Computed values

amorphous HfO₂ with 6.7×10¹⁴ OH/cm², reaction Mo(PhEt)2 → Mo(PhEt)* + PhEt (Mo(PhEt)2 = bis(ethylbenzene)molybdenum), surface cell area 1.19 nm², p = 10 Pa / transition-state theory on rev-vdW-DF2//r²SCAN+rVV10 (remark: not checked against measurements; one patch of a glass that a learned potential made; with estimated vibrations) / Arrhenius activation energy of the gaseous product's desorption step, 250 °C: 0.47 eV / log10 of the rate coefficient for desorption of the gaseous product in s⁻¹ at 250 °C: 10.5
SiO₂(101) (α-cristobalite, 4.9 single SiOH/nm²), reaction O-H* + Hf(MeCp)2Me(OMe) → O-Hf(MeCp)2Me* + MeOH (Hf(MeCp)2Me(OMe) = methoxo(methyl)bis(methylcyclopentadienyl)hafnium), surface cell area 1.63 nm², p = 10 Pa / transition-state theory on rev-vdW-DF2//r²SCAN+rVV10 (remark: not checked against measurements) / Arrhenius activation energy of the gaseous product's desorption step, 250 °C: 0.56 eV / log10 of the rate coefficient for desorption of the gaseous product in s⁻¹ at 250 °C: 10.8
hydroxylated wz-ZnO(0001) slab with a bridging OH surface density of 5.6 nm⁻², reaction [C6H6N]* + MoCl5 → Cl* + [C6H6N]MoCl4 at a full inhibitor layer of aniline (bound by aniline + OH* → C6H6N* + H2O; 4.9 per nm²), less one molecule per cell,, surface cell area 1.44 nm², p = 10 Pa / transition-state theory on optB88-vdW//r²SCAN+rVV10 (remark: not checked against measurements; in the adsorbed product the ligand only bridges to the surface; its electronic state is in doubt; other bonds change too; the polar slab has an unscreened field; the reference layer relaxed to a lower form; with estimated vibrations) / Arrhenius activation energy of the gaseous product's desorption step, 400 °C: 1.47 eV / log10 of the rate coefficient for desorption of the gaseous product in s⁻¹ at 400 °C: 7.9
TiN(111) slab with NH groups filling all the positions that would continue the N sublattice, reaction N-H* + MoF6 → N-MoF5* + HF, surface cell area 0.93 nm², p = 10 Pa / transition-state theory on rev-vdW-DF2//r²SCAN+rVV10 (remark: not checked against measurements) / Arrhenius activation energy of the gaseous product's desorption step, 250 °C: 0.44 eV / log10 of the rate coefficient for desorption of the gaseous product in s⁻¹ at 250 °C: 11.3
clean W(110), reaction C5H7N2* + H2 → IMe + H* at a full inhibitor layer of 1,3-dimethylimidazol-2-ylidene (bound by IMe → C5H7N2* + ½ H2; 3.4 per nm²), surface cell area 1.48 nm², p = 10 Pa / transition-state theory on rev-vdW-DF2//r²SCAN+rVV10 (remark: r2SCAN+rVV10 missed its lab check on layers' densities and losses) / Arrhenius activation energy of the gaseous product's desorption step, 250 °C: 1.66 eV / log10 of the rate coefficient for desorption of the gaseous product in s⁻¹ at 250 °C: 2.9
amorphous WO3 with 4.1 OH per nm² (a model of tungsten's native oxide), carrying the product of O-H* + Ru(dmpd)2 → O-Ru(dmpd)* + Hdmpd, reaction Ru(dmpd)* + H2 → RuH* + Hdmpd, surface cell area 1.46 nm², p = 10 Pa / transition-state theory on rev-vdW-DF2//r²SCAN+rVV10 (remark: not checked against measurements; a structure isn't fully relaxed; one patch of a glass that a learned potential made; the precursor's own reaction is doubtful) / Arrhenius activation energy of the gaseous product's desorption step, 250 °C: 3.59 eV / log10 of the rate coefficient for desorption of the gaseous product in s⁻¹ at 250 °C: -14.6
clean Cu(111), reaction [C3H7O]* + HfCp(NMe2)3 → NMe2* + [C3H7O]Hf(C5H5)(NMe2)2 (HfCp(NMe2)3 = (cyclopentadienyl)tris(dimethylamido)hafnium) at a full inhibitor layer of isopropanol (bound by iPrOH → C3H7O* + ½ H2; 3.4 per nm²), less one molecule per cell,, surface cell area 1.48 nm², p = 10 Pa / transition-state theory on optB88-vdW//r²SCAN+rVV10 (remark: not checked against measurements; with estimated vibrations) / Arrhenius activation energy of the gaseous product's desorption step, 250 °C: 1.02 eV / log10 of the rate coefficient for desorption of the gaseous product in s⁻¹ at 250 °C: 11.7
AlN(0001), with NH2 on three in four of the top Al atoms and NH3 on the rest, carrying the product of N-H* + RuCp2 → N-Ru(C5H5)* + CpH, reaction Ru(C5H5)* + H2 → RuH* + CpH, surface cell area 1.00 nm², p = 10 Pa / transition-state theory on r²SCAN+rVV10 (remark: not checked against measurements; a structure isn't fully relaxed; the polar slab has an unscreened field; the reference surface relaxed to a lower form) / Arrhenius activation energy of the gaseous product's desorption step, 250 °C: 2.27 eV / log10 of the prefactor of desorption of the gaseous product in s⁻¹ at 250 °C: 18.0 / log10 of the rate coefficient for desorption of the gaseous product in s⁻¹ at 250 °C: -3.8